| crystal | functional | result |
|---|---|---|
| ilmenite-type CaSnO₃(0001) deposited on tetragonal La₂Pd₂O₅(110) | r2SCAN+rVV10 with HSE06 band edges | VBM of CaSnO₃ relative to La₂Pd₂O₅ -2.47 eV; CBM of CaSnO₃ relative to La₂Pd₂O₅ -0.528 eV |
| orthorhombic ZnSb(100) deposited on cubic SrTiO₃(100) | r2SCAN+rVV10 with HSE06 band edges | VBM of ZnSb relative to SrTiO₃ 1.91 eV |
| hexagonal Si₃N₄(101̄0) deposited on cubic Li₂Se(111) | r2SCAN+rVV10 with HSE06 band edges | VBM of Si₃N₄ relative to Li₂Se 0.388 eV; CBM of Si₃N₄ relative to Li₂Se 2.50 eV |
| P63/mmc Li3As(10-10) on F-43m GaN(110) | r2SCAN+rVV10 with HSE06 band edges | VBM of Li₃As relative to GaN 1.69 eV; CBM of Li₃As relative to GaN -0.234 eV |
| orthorhombic BaBr₂(001) deposited on rhombohedral GeSb₂Te₄(0001) | r2SCAN+rVV10 with HSE06 band edges | VBM of BaBr₂ relative to GeSb₂Te₄ -1.85 eV; CBM of BaBr₂ relative to GeSb₂Te₄ 3.11 eV |
| cubic Ag₂O(110) deposited on cubic Si(110) | r2SCAN+rVV10 with HSE06 band edges | VBM of Ag₂O relative to Si -0.579 eV; CBM of Ag₂O relative to Si -0.664 eV |
| tetragonal XeIF₇(110) deposited on kesterite Cu₂ZnSnS₄(001), coincidence cell 2 | r2SCAN+rVV10 with HSE06 band edges | VBM of XeIF₇ relative to Cu₂ZnSnS₄ -0.229 eV; CBM of XeIF₇ relative to Cu₂ZnSnS₄ 3.13 eV |
| P3121 BaZnO2(10-10) on I-42d CuInSe2(101) | r2SCAN+rVV10 with HSE06 band edges | VBM of BaZnO₂ relative to CuInSe₂ -1.67 eV; CBM of BaZnO₂ relative to CuInSe₂ 1.57 eV |
| hexagonal Li₃P(0001) deposited on cubic InP(111)B | r2SCAN+rVV10 with HSE06 band edges | VBM of Li₃P relative to InP 0.0499 eV; CBM of Li₃P relative to InP -0.0470 eV |
| stannite Cu₂CdSnTe₄(001) deposited on hexagonal Ba₄Ta₂O₉(101̄2) | r2SCAN+rVV10 with HSE06 band edges | VBM of Cu₂CdSnTe₄ relative to Ba₄Ta₂O₉ 2.38 eV; CBM of Cu₂CdSnTe₄ relative to Ba₄Ta₂O₉ -2.70 eV |
| tetragonal Sr₄As₂O(001) deposited on monoclinic MgWO₄(010) | r2SCAN+rVV10 with HSE06 band edges | VBM of Sr₄As₂O relative to MgWO₄ 3.71 eV; CBM of Sr₄As₂O relative to MgWO₄ 0.645 eV |
| trigonal BaMg₂Sb₂(0001) deposited on tetragonal TlInSe₂(100) | r2SCAN+rVV10 with HSE06 band edges | VBM of BaMg₂Sb₂ relative to TlInSe₂ 1.20 eV; CBM of BaMg₂Sb₂ relative to TlInSe₂ 1.42 eV |